r2SCAN+SOC run on hexagonal BaCuSn (space group P6₃/mmc), neutral native Sn interstitial (Snᵢ), 24-atom supercell, referenced to the pure elements (remark: doubtful: it includes the strain energy of another functional's geometry) finished: formation energy = -0.41 eV